Simulation summary

* ScIn3Te4, (100) film, about 8 Å thick: PBE electron affinity 4.28 eV
* tsumgallite (HGaO2), (010)-oriented surface, 7.4 Å thick film: revTPSS ionization potential 6.64 eV